First-principles data

r2SCAN meta-GGA predicts that CaFeO2 [P-421m] has a ΔHf of -2.28 eV atom⁻¹. r2SCAN meta-GGA gives Co6IrPd [P-6m2] a ΔHf of 0.02 eV atom⁻¹.